Simulation summary

Formula; Case; Functional; Remark; lg(r_net / s⁻¹) per site, competing pathways excluded, T = 150 °C; lg(r_net / s⁻¹) per site, competing pathways excluded, T = 250 °C; lg(r_net / s⁻¹) per site, competing pathways excluded, T = 350 °C; lg(r_net / s⁻¹) per site, competing pathways excluded, T = 450 °C
amorphous HfO2 with 6.7 OH/nm²; reaction Ru(C6H6)(chd) → Ru(C6H6)* + chd (Ru(C6H6)(chd) = (benzene)(1,3-cyclohexadiene)ruthenium), 10 Pa gas pressure, 1.19 nm² cell; transition-state theory on rev-vdW-DF2//r²SCAN+rVV10; "this method missed its lab check on sticking probabilities; a higher saddle may lie on the way; a lower path may exist; a structure isn't fully relaxed; crowded by its periodic images; one patch of a glass that a learned potential made; the saddle covers only part of the step; the saddle may be that of another motion; with estimated vibrations"; -25.6; -21.1; -18.1; -15.9